First-principles data

compound  system  method  Ni-Br distance at the transition state (a bond that the reaction forms) [Å]  Al-Br distance at the transition state (a bond that the reaction breaks) [Å]  Ni-Br distance at the transition state (a bond that the reaction breaks, shorter of two) [Å]  Ni-Br distance at the transition state (a bond that the reaction breaks, longer of two) [Å]  lower bound on the transition state's imaginary frequency [cm-1]
NiAl(110) with 1.1 Br per nm² on its terrace  etch step *NiBr + *Br → NiBr2(g) (the Ni is an adatom, and takes Br from the terrace), 0.92 nm² cell  r²SCAN+rVV10  2.80  2.62  2.77  4.05  60